Task: estimate the ωB97M-V//r2SCAN+rVV10 result for Mo(CO)6 adsorbed on bare α-quartz SiO2(0001), closed by siloxane bridges (coverage 0.70 per nm², intact) (remark: not checked against measurements).
Answer: adsorption energy (negative if bound) -0.40 eV

Q: What does RPBE//rev-vdW-DF2 give for HI adsorbed on Mo(110) already carrying 10.7 O adatoms per square nanometre (1.12 nm² of surface per periodic cell) (remark: the same calculation in rev-vdW-DF2 missed its lab check on clean surfaces; the layer has a lower arrangement that the search missed)?
A: The adsorption energy E_ads (negative = bound) is -0.23 eV.

Q: What does r2SCAN+rVV10 give for 1-dimethylamino-2-methyl-2-propanol adsorbed on hydroxylated α-Al2O3(0001), with 15.3 bridging OH per nm² (molecularly adsorbed at 0.73 per nm²) (remark: not checked against measurements)?
A: The adsorption energy (negative if bound) is -1.11 eV.

Task: estimate the RPBE-D3//r2SCAN+rVV10 result for SiMe4 adsorbed on bare Ge(100), with buckled dimers (p(2×2)) (molecularly adsorbed at 0.78 per nm²) (remark: the same calculation in r2SCAN+rVV10 missed its lab check).
Answer: adsorption energy (negative if bound) -0.43 eV

Q: What does optB88-vdW//rev-vdW-DF2 give for CH2C(OH)CHCO/Pt(111) (remark: the same calculation in rev-vdW-DF2 missed its lab check)?
A: The adsorption energy E_ads (negative = bound) is -2.82 eV and the energy of formation from CH4(g), H2O(g) and H2(g) is 4.09 eV.

Q: What does r2SCAN+rVV10 give for SiHMe3 adsorbed on amorphous HfO2 with 6.7 OH per nm² (coverage 0.84 per nm², intact) (remark: not checked against measurements; one small patch, and a learned potential made the glass)?
A: The adsorption energy (negative if bound) is -0.75 eV.

Task: estimate the optB88-vdW//rev-vdW-DF2 result for Ru(EtCp)2 adsorbed on Ru(10-15) precovered with 1.2 (EtCp) per nm² (1.69 nm² cell) (remark: the same calculation in rev-vdW-DF2 missed its lab check on clean surfaces; an adsorbed state may be short-lived).
Answer: adsorption energy E_ads (negative = bound) -2.33 eV and ΔE_ads relative to the clean surface (positive = weaker adsorption) 0.52 eV

Task: estimate the vdW-DF2 result for Hf(NMe2)4 adsorbed on TiN(111), with a full layer of NH in the places of the next N (molecularly adsorbed at 0.68 per nm²) (remark: not checked against measurements; an idealized termination).
Answer: adsorption energy (negative if bound) -0.73 eV

Q: What does r2SCAN+rVV10 give for AlMeCl2 adsorbed on Si(100)-(2×1), with one H on each dimer atom (molecularly adsorbed at 0.85 per nm²) (remark: not checked against measurements; counts from the monomer, though the vapour can be largely dimers)?
A: The adsorption energy (negative if bound) is -0.67 eV.

Q: What does optB88-vdW//rev-vdW-DF2 give for SiCl3CH3 adsorbed on Si-terminated C49-TiSi2(021) (axes a < c < b) (remark: the same calculation in rev-vdW-DF2 missed its lab check)?
A: The adsorption energy E_ads (negative = bound) is -0.49 eV and the ΔEf [CH4(g)/SiH4(g)/HCl(g)/H2(g) reference] is -2.95 eV.

Q: What does ωB97M-V//r2SCAN+rVV10 give for NiCp2 adsorbed on β-Si3N4(0001) with 6.0 NH2 and 6.0 NH per nm² (molecularly adsorbed at 0.67 per nm²) (remark: not checked against measurements)?
A: The adsorption energy (negative if bound) is -0.57 eV.

Task: estimate the HSE06-D3//r2SCAN+rVV10 result for EtI adsorbed on bare Cu2O(111) (coverage 0.81 per nm², intact) (remark: not checked against measurements).
Answer: adsorption energy (negative if bound) -1.53 eV